DFT results

Calculations on a loss peak (mostly the antisymmetric C-H stretch of CH3 bonded to C) in the infrared difference spectrum (after less before, reacting groups only, field normal to the surface, 20 cm-1 line width) of the step O-SiH2(NEt2)* + H2O → O-SiH2(OH)* + HNEt2 (earlier: SiH2(NEt2)2 binds at O-H and loses NEt2 as HNEt2) on amorphous InGaZnO₄ surface model (OH coverage = 6.9 nm⁻²) (1.2 nm² surface cell) with r2SCAN+rVV10 (remark: not checked against measurements; one small patch, and a learned potential made the glass; the product may have lower forms) yield an IR intensity loss per cell (equivalent single line of the same peak height) of 36 km/mol.
With r2SCAN+rVV10, we obtain for a loss peak (mostly the O-H stretch of hydrogen-bonded OH bonded to Si) in the infrared difference spectrum (after less before, reacting groups only, field normal to the surface, 20 cm-1 line width) of the step B-O-H* + Hf(NMe2)4 → B-O-Hf(NMe2)3* + HNMe2 (earlier: BCl3 binds at O-H and loses Cl as HCl, then H2O replaces the grafted group's Cl with OH, releasing HCl (twice)) on α-cristobalite SiO2(101) with 4.9 single silanols per nm² (1.6 nm² cell) (remark: not checked against measurements; the product may have lower forms) an IR intensity loss per cell (equivalent single line of the same peak height) of 22 km/mol.